Compound; Space group; System; Functional; Remark; Result
the reaction BHBr2* → BBr2* + H* on W(110); -; -; RPBE//rev-vdW-DF2; not checked against measurements; reaction energy relative to isolated adsorbed species, without coadsorbate interactions 0.11 eV
amorphous SiO₂ with a free OH surface concentration of 1.4 × 10¹⁴ cm⁻²; -; one impact of a neutral 25 eV Ar atom, incident along the normal, aimed at a point 0.1 Å from the highest Si atom, on a line that passes 1.28 Å from O at the top and 1.96 Å from H 0.1 Å above the top, slab at 0 K; r2SCAN molecular dynamics; "not checked against measurements; one trajectory, not a mean; a learned potential made the glass"; "outgoing kinetic energy of the scattered argon projectile 3.37 eV; E_f/E_i of the scattered Ar 13.5 %; angle of emergence of the backscattered Ar from the normal 36 degrees; change in flight direction of the Ar projectile on reflection 144 degrees"
gas-phase reaction SiMe4 + H2S → SiMe3(SH) + CH4; -; -; transition-state theory on ωB97M-V//PBE0-D3(BJ); "not checked against measurements; the barrier from the reactants' complex may be much higher"; "log10(k′/s⁻¹), with k′ the pseudo-first-order rate constant at 100 Pa co-reactant and 200 °C -21.1; log10(k′/s⁻¹), with k′ the pseudo-first-order rate constant at 100 Pa co-reactant and 300 °C -16.9; log10(k′/s⁻¹), with k′ the pseudo-first-order rate constant at 100 Pa co-reactant and 400 °C -13.9"
H interstitial in 2:2:1 (In:Ga:Zn) amorphous In-Ga-Zn oxide; -; 168-atom cell, configuration 6; r2SCAN + transition-state theory; "a learned potential made the glass; the activation energy is too high, to judge by measurements; corrected for the glass's own relaxation"; "diffusion activation energy of the defect (charge state +1, 100–400 °C) 1.31 eV; log10 of the pre-exponential factor of the diffusion coefficient in cm²/s, q = +1, from 100 to 400 °C -1.3"
Cr single atom on pristine 1H-phase MoTe₂ monolayer, free-standing; -; -; r2SCAN+rVV10; "not checked against measurements; the top is a crossing of two electronic states; a trap on the path costs more to leave; assumes that the spin changes freely"; trans-sheet penetration energy barrier measured from the as-landed position 1.51 eV
B-precovered Ir(111) (23.3 B per nm²) with adsorbed CH; -; in-plane cell area 1.03 nm²; RPBE//rev-vdW-DF2; "the same calculation in rev-vdW-DF2 missed its lab check on clean surfaces; the surface itself rearranges; the layer rearranges into a lower form than its reference; the search may have missed a lower arrangement of the layer"; "formation energy relative to CH₄(g) and H₂(g) 0.15 eV; ΔE_ads relative to the clean surface (positive = weaker adsorption) -0.67 eV"
fluorine substituting for oxygen in amorphous indium zinc oxide with In:Zn = 2:1; -; on a fourfold-coordinated O site with In neighbors at 2.13, 2.17, 2.18 and 2.24 Å in the defect-free host; DD-PBE0; "a learned potential made the glass; not checked against measurements; one site in one model"; reaction energy for filling the oxygen vacancy with ½F₂ (charge state +2 → +1, Fermi level at the CBM, negative if favorable) -3.55 eV
Pt; #225; freestanding 3.05-nm-thick (110)-oriented thin film, 22 monolayers; r2SCAN on rescaled PBEsol geometries; -; Fermi-level DOS per atom 2.00 states/(eV atom)
the gas-phase dissociative electron attachment e⁻ + IrCl(NH2) → Ir(NH2) + Cl⁻; -; -; r2SCAN-D4//ωB97X-D3(BJ); "not checked against measurements; a ground state's spin is unsure"; thermochemical threshold at 0 K 0.52 eV
low-density non-crystalline InGaZnO₄ (mass density 5.53 g/cm³); -; Ga atom (bonded to 4 O at 1.85 to 1.87 Å), pristine, quenched model 4; DFT-r2SCAN; "such values missed their lab check; a learned potential made the glass; the sign means little, as η is near 1"; "NQCC C_Q for Ga-71 7.4 MHz; EFG tensor asymmetry 0.90"
one adsorbed N atom on an Cu(111) substrate; -; -; transition-state theory on r2SCAN+rVV10; this method missed its lab check on barriers; "single-path hopping rate in the most favorable direction at 25 °C 3.3e+08 s⁻¹; single-path hopping rate in the most favorable direction at 100 °C 2.6e+09 s⁻¹; single-path hopping rate in the most favorable direction at 250 °C 2.9e+10 s⁻¹; single-path hopping rate in the most favorable direction at 400 °C 1.1e+11 s⁻¹"
surface reaction cyclo[C(CHCH₃)CHCHCHCH](ads) → cyclo[C(CCH₃)CHCHCHCH](ads) + H(ads) on NiAl(110) with mixed Al/Ni termination; -; -; optB88-vdW//rev-vdW-DF2; the same calculation in rev-vdW-DF2 missed its lab check; "intrinsic activation energy of the surface step, from the adsorbed reactant 1.09 eV; apparent activation barrier, referenced to the gas-phase reactant -0.16 eV"